Calculated properties

Calculations on In4Ga2AlP7 (R3m) with HSE06 hybrid DFT yield a computed band-gap energy of 1.59 eV. Calculations on PuGe$_3$ (Pm$\bar{3}$m, #221) with HSE06 hybrid DFT (remark: not the ground state) yield a magnetic moment per atom of 0.00 μB per atom. Calculations on InIr$_7$ (Fm$\bar{3}$m, #225) (at the lattice parameters of Pt$_7$In) with r2SCAN meta-GGA yield a computed band-gap energy of 0.00 eV. Calculations on NiPS$_3$ (C2/m, #12) with HSEsol yield a magnetic moment per atom of 0.00 μB per atom. With r2SCAN+D3(BJ)-ATM, we obtain for C$_4$H$_6$N$_4$O$_3$Se$_2$ (P$\bar{1}$, #2) (biaxial ε$_∥$ = -1.6%, (100) plane) a cell volume per atom of 11.1 Å³/atom. With HSE06 hybrid DFT, we obtain for Sn$_3$Al$_3$Rh$_4$Ir$_2$ (Pmmm, #47) a N(E) within ~0.4 eV of E$_F$ of 0.260 states/eV per atom. With DFT-LDA, we obtain for B2 HgCa a computed band-gap energy of 0.00 eV. When it is measured, the band gap is 0 eV (B2 (CsCl type), a metal, no gap). With HSEsol+SOC, we obtain for Ta$_3$Ba$_4$NaO$_{12}$ (Im$\bar{3}$m, #229) (+1.5% shear deformation between [110] and [001]) (remark: doubtful: the result may have an error that comes from the set-up or the analysis) an electron effective mass m* of 0.76 m_e. With SCAN+rVV10, we obtain for FeSr$_2$BaO$_5$ (Immm, #71) (AFM, alternating (110) planes) a largest on-site spin moment of 3.307 μ_B. With DFT (PBEsol), we obtain for Ni$_5$Fe (P4/mmm, #123) (biaxial ε$_∥$ = +1%, (001) plane) a length of lattice vector a of 2.482 Å, a c lattice constant of 10.33 Å, a crystal density of 9.114 g/cm3, an avg. NN distance r$_{NN}$ of 2.454 Å, a distance from nickel to the closest atom in its first coordination shell of 2.439 Å and a longest center-to-vertex distance in the Ni coordination polyhedron of 2.482 Å. Calculations on Tl$_2$PtF$_6$ (P$\bar{3}$m1, #164) with DFT-LDA yield a c$_{33}$ of 67.87 GPa, a c$_{44}$ of 18.93 GPa, a Poisson's ratio (Hill) of 0.365, a longitudinal acoustic velocity (polycrystalline average) of 2.908 km s⁻¹, a v$_t$ (polycrystal) of 1.341 km s⁻¹ and an elastic Debye temperature θ$_D$ of 185.1 K. Calculations on InTi$_4$N$_2$S (P$\bar{6}$m2, #187) ((11$\bar{2}$0) plane strained biaxially by +2.4%, remaining dimensions unchanged) with HSE06 hybrid DFT yield a strain energy per atom of 17.71 meV/atom and an average of the two in-plane principal stresses (tension taken as positive) of 8.590 GPa. Calculations on Ge$_5$SnSe$_4$Te$_2$ (Pmm2, #25) with MS-B86bl (remark: doubtful: it includes the strain energy of another functional's geometry) yield a ΔE$_f$ of 0.04 eV per atom. Calculations on Y4Zn2Al (R-3m) (on the lattice of Ca4Zn2Al) with r2SCAN meta-GGA yield an avg. NN distance r$_{NN}$ of 3.155 Å and a mean distance between the Y site and its first-shell neighbors of 3.326 Å. With PET-OMAD-S (machine-learned potential), we obtain for WTaSi$_2$C$_4$ (P3m1, #156) a cell volume per atom of 11.8 Å³/atom. With AM05, we obtain for NaRhF6 (R-3) a magnetic moment per atom of 0.25 μB per atom.